DFT results

KLaSn$_{2}$O$_{6}$ in P4/mmm, biaxially strained by +1% in the (001) plane by r2SCAN meta-GGA => strain-induced change in total energy 2.457 meV per atom, avg. in-plane stress (+ = tension) 3.202 GPa
NaAgCl2 in P-3m1, -2.25% biaxial strain in the (0001) plane by PET-MAD-S 1.6 (machine-learned potential) => strain-induced change in total energy 2.646 meV per atom, avg. in-plane stress (+ = tension) -0.893 GPa
NaBaZrBiO$_{6}$ in F$\bar{4}$3m, biaxially strained by -2.4% in the (001) plane by DFT (PBE) => strain-induced change in total energy 17.96 meV per atom, avg. in-plane stress (+ = tension) -8.382 GPa
SnSi$_{3}$O$_{8}$ in C2/m, biaxially strained by -2% in the (010) plane by rigid-ion Morse (force field) => strain-induced change in total energy 11.36 meV per atom, avg. in-plane stress (+ = tension) -10.25 GPa